First-principles data

formula  system  theory  distance between the central Cd and the leaving Se [angstrom]  imag. freq. (abs. value) [cm^-1]
transition state of OH⁻-mediated Cd-Se bond scission in Cd(OH)(H$_2$O)$_2$-SeH (a CdSe cluster model) in aqueous solution  3 further explicit waters, etchant at 1 mol/L, hydrolysis; at this point: Cd-Se breaks  B3LYP-D4/C-PCM  3.707  88